DFT results

| Compound | System | Theory | Remark | Result |
|---|---|---|---|---|
| SiH$_4$(ads) on Mo$_3$Si(110) (Si-term., 3.7 PF$_3$/nm² preadsorbed) | lateral cell area: 1.35 nm² | rev-vdW-DF2 | the layer rearranges into a higher form than its reference, and a lower one may exist | q$_{Bader}$(ads) -0.26 e; adsorption-induced work function change -0.13 eV; wavenumber of the stiffest harmonic adsorbate mode 2148 1/cm |
| C2 adsorbed on the Al/Ru termination of RuAl(110) | - | rev-vdW-DF2 | - | q$_{Bader}$(ads) -1.67 e; ΔΦ$_{ads}$ at an area of 1.01 nm² per adsorbate 0.20 eV; wavenumber of the stiffest harmonic adsorbate mode 1447 1/cm |
| atomic H adsorbed on Al/Sc-terminated Al3Sc(111) precovered with 2.5 acac per nm² | 2.03 nm² cell, acac: acetylacetonate | rev-vdW-DF2 | - | q$_{Bader}$(ads) -0.84 e; adsorption-induced work function change 0.00 eV; wavenumber of the stiffest harmonic adsorbate mode 1085 1/cm |
| GeH$_4$ on Si(100)(2×1) with a single NH$_2$ and a single H on each dimer, the NH$_2$ groups aligned on one side of the row | coverage 0.85 × 10¹⁴ cm⁻², molecular state | r2SCAN+rVV10 | - | total Bader charge summed over the adsorbate atoms, net of nuclear charge 0.00 e; vacuum level shift upon adsorption 0.00 eV |
| CH$_3$* on CO-precovered Si-terminated t-WSi$_2$(112) (9.6 CO per nm²) | lateral cell area: 1.24 nm² | rev-vdW-DF2 | the surface itself rearranges; the layer rearranges into a lower form than its reference; the layer has a lower arrangement that the search missed; the search may have missed a lower arrangement of the layer; may include a further rebuilding of the surface; the layer is metastable | q$_{Bader}$(ads) -0.55 e; adsorption-induced work function change -0.24 eV; wavenumber of the stiffest harmonic adsorbate mode 3070 1/cm |
| Al(CH$_3$)$_3$ on Ru(10$\bar{1}$5) in the presence of preadsorbed acac (1.8 ligands/nm²) | 1.69 nm² cell, acac: acetylacetonate | rev-vdW-DF2 | - | q$_{Bader}$(ads) 0.60 e; adsorption-induced work function change -0.01 eV; wavenumber of the stiffest harmonic adsorbate mode 3048 1/cm |
| CHCCHCHC adsorbed on the Pt(111) surface | - | rev-vdW-DF2 | - | q$_{Bader}$(ads) -0.19 e; ΔΦ$_{ads}$ at an area of 1.29 nm² per adsorbate -0.80 eV; wavenumber of the stiffest harmonic adsorbate mode 3091 1/cm |
| Si2H6 adsorbed on bare hexagonal La2O3(0001) | coverage 0.83 per nm², intact | r2SCAN+rVV10 | at best metastable, as a reacted form is lower in r2SCAN+rVV10; some Bader basins are ill defined | total Bader charge summed over the adsorbate atoms, net of nuclear charge 0.08 e |
| CO2 adsorbed on amorphous HfO2 with 6.7 F per nm² | coverage 0.84 per nm², intact | r2SCAN+rVV10 | one small patch, and a learned potential made the glass; the surface is metastable, as it has a lower form; a bond of the surface opens | total Bader charge summed over the adsorbate atoms, net of nuclear charge 0.03 e; vacuum level shift upon adsorption -0.23 eV |
| HCOOH(ad) on a Mo(110) slab preloaded with 2.3 C5H4Et groups per nm² | lateral cell area: 1.75 nm² | rev-vdW-DF2 | - | q$_{Bader}$(ads) -1.06 e; adsorption-induced work function change 0.11 eV; wavenumber of the stiffest harmonic adsorbate mode 3452 1/cm |
| adsorbed CH$_3$O on the iridium (111) surface already bearing 1.9 methylcyclopentadienyl groups per square nanometer | lateral cell area: 1.61 nm² | rev-vdW-DF2 | - | q$_{Bader}$(ads) -0.47 e; adsorption-induced work function change -0.01 eV; wavenumber of the stiffest harmonic adsorbate mode 2905 1/cm |
| OH adsorbed on hydroxylated α-Al2O3(0001), with 5.1 terminal OH and 5.1 bridging OH per nm² | coverage 0.73 × 10¹⁴ cm⁻², molecular state | r2SCAN+rVV10 | the gap nearly closes, so it's sensitive to the cell and method; at best metastable, as a reacted form is lower in r2SCAN+rVV10; a bond of the surface opens | total Bader charge summed over the adsorbate atoms, net of nuclear charge -0.84 e; vacuum level shift upon adsorption -0.39 eV; adsorbate magnetic moment, Hirshfeld spin analysis, magnitude 0.00 Bohr magnetons |
| atomic I adsorbed on Si-terminated CoSi2(111) precovered with 2.7 Me-amd per nm² | 1.49 nm² cell, Me-amd: N,N'-dimethylacetamidinate | rev-vdW-DF2 | the layer rearranges into a lower form than its reference; the layer has a lower arrangement that the search missed | q$_{Bader}$(ads) -0.51 e; adsorption-induced work function change 0.43 eV; wavenumber of the stiffest harmonic adsorbate mode 77 1/cm |
| ZnEt2 adsorbed on TiN(111), with a full layer of F in the places of the next N | coverage 1.08 per nm², intact | r2SCAN+rVV10 | an idealized termination | total Bader charge summed over the adsorbate atoms, net of nuclear charge 0.03 e; work function change upon adsorption 0.04 eV |
| SiHMe3 adsorbed on bare GaAs(110) | coverage 0.74 per nm², intact | r2SCAN+rVV10 | - | total Bader charge summed over the adsorbate atoms, net of nuclear charge 0.04 e; vacuum level shift upon adsorption -0.63 eV |
| Zr(C2H4)CpCl2 adsorbed on Al-terminated D023-ZrAl3(110) | - | rev-vdW-DF2 | - | q$_{Bader}$(ads) -1.76 e; ΔΦ$_{ads}$ at an area of 2.45 nm² per adsorbate -0.21 eV; wavenumber of the stiffest harmonic adsorbate mode 3171 1/cm |
| Rh(CH$_2$CHCH$_2$)$_2$ adsorbed on N-precovered Rh(111) with 3.8 N atoms per nm² | lateral cell area: 1.57 nm² | rev-vdW-DF2 | - | q$_{Bader}$(ads) 0.07 e; adsorption-induced work function change -0.82 eV; wavenumber of the stiffest harmonic adsorbate mode 3102 1/cm |
| SiH2Cl adsorbed on Ru/Si-terminated CsCl-type RuSi(110) precovered with 6.2 CO per nm² | 0.97 nm² cell | rev-vdW-DF2 | - | q$_{Bader}$(ads) 0.06 e; adsorption-induced work function change 0.01 eV; wavenumber of the stiffest harmonic adsorbate mode 2114 1/cm |
| Al(CH$_3$)$_2$ on the Al/Ir-terminated (110) surface of IrAl at an initial F coverage of 9.8 atoms nm⁻² | lateral cell area: 1.02 nm² | rev-vdW-DF2 | the surface itself rearranges; an adsorbed state may be short-lived; the layer has a lower arrangement that the search missed; the search may have missed a lower arrangement of the layer; may include a further rebuilding of the surface | q$_{Bader}$(ads) 0.94 e; adsorption-induced work function change -0.81 eV; wavenumber of the stiffest harmonic adsorbate mode 3013 1/cm |
| NbBr$_5$ on the Si-terminated (10$\bar{1}$2) surface of NbSi$_2$ precovered with 9.8 H/nm² | lateral cell area: 1.53 nm² | rev-vdW-DF2 | the surface itself rearranges; the layer rearranges into a higher form than its reference, and a lower one may exist; it may split as it lands | q$_{Bader}$(ads) -1.18 e; adsorption-induced work function change 0.57 eV; wavenumber of the stiffest harmonic adsorbate mode 217 1/cm |
| GaMe3 adsorbed on fluorinated wurtzite ZnO(0001), with 5.6 bridging F per nm² | coverage 0.92 × 10¹⁴ cm⁻², molecular state | r2SCAN+rVV10 | the slab has an unscreened polarization field | total Bader charge summed over the adsorbate atoms, net of nuclear charge 0.05 e; vacuum level shift upon adsorption -0.17 eV |
| ZrCl$_4$ on clean IrO$_2$(110) | coverage 0.83 × 10¹⁴ cm⁻², molecular state | r2SCAN+rVV10 | partly dissociated, with a bond stretched by over 18%; the thin slab distorts; at best metastable, as a reacted form is lower in r2SCAN+rVV10 | total Bader charge summed over the adsorbate atoms, net of nuclear charge 0.30 e; work function change upon adsorption 0.72 eV |
| Cu(Me-amd) adsorbed on Al-terminated θ-CuAl2(001) precovered with 6.8 CH3 per nm² | 1.46 nm² cell, Me-amd: N,N'-dimethylacetamidinate | rev-vdW-DF2 | the surface itself rearranges; the layer rearranges into a higher form than its reference, and a lower one may exist | q$_{Bader}$(ads) -1.16 e; adsorption-induced work function change -0.80 eV; wavenumber of the stiffest harmonic adsorbate mode 3084 1/cm |
| MgCp2 adsorbed on GaN(0001), with NH2 on three in four of the top Ga atoms and NH3 on the rest | coverage 0.95 × 10¹⁴ cm⁻², molecular state | r2SCAN+rVV10 | the slab has an unscreened polarization field | total Bader charge summed over the adsorbate atoms, net of nuclear charge -0.02 e; vacuum level shift upon adsorption 0.04 eV |